formula  symmetry  system  method  remark  result
cubic diamond (carbon)  -  Nb_C defect, charge state -1, 2 unpaired electrons, free-carrier scattering neglected  PBEsol (partly with r2SCAN force constants) + T-matrix and Boltzmann transport  the same calculation in r2SCAN missed its lab check on dopants that give free carriers; leaves out scattering by the defect's spin or reorientation; from a small supercell, whose images affect the defect strongly  lattice thermal conductivity (LTC) with 1 × 10^17 defects/cm^3 at T = 300 K 2290 W m-1 K-1; lattice thermal conductivity at 300 K for a defect concentration of 1 × 10¹⁸ cm⁻³ 2140 W m-1 K-1; lattice thermal conductivity at 300 K for a defect concentration of 1 × 10¹⁹ cm⁻³ 1450 W m-1 K-1; κL at 300 K with 1 × 10²⁰ defects/cm³ 463 W m-1 K-1
3C-silicon carbide  F-43m, cubic  W_C defect, 1×10²⁰ cm⁻³ defects in the +2 charge state, W displaced from the lattice site on relaxation, without phonon–carrier scattering  r2SCAN + T-matrix and Boltzmann transport  this method missed its lab check on dopants that give free carriers; may not be converged in the phonon mesh  κ_lat at 300 K with the defects modeled as pure mass disorder 168 W m-1 K-1
monoclinic gallium oxide  -  Al_Ga defect, neutral defect on the tetrahedral Ga site, concentration 1 × 10²⁰ cm⁻³, directionally averaged  PBEsol (partly with r2SCAN force constants) + T-matrix and Boltzmann transport  the same calculation in r2SCAN missed its lab check  κ_lat at 300 K with the defects modeled as pure mass disorder 16.5 W m-1 K-1; lattice thermal conductivity κL at 300 K including only the force-constant perturbation of the defect 16.8 W m-1 K-1
silicon (Si)  -  Ge_Si defect, electrically neutral, 1x10^20 defects/cc  PBEsol (partly with r2SCAN force constants) + T-matrix and Boltzmann transport  the same calculation in r2SCAN missed its lab check  κ_lat at 300 K with the defects modeled as pure mass disorder 87.3 W m-1 K-1; lattice thermal conductivity κL at 300 K including only the force-constant perturbation of the defect 130 W m-1 K-1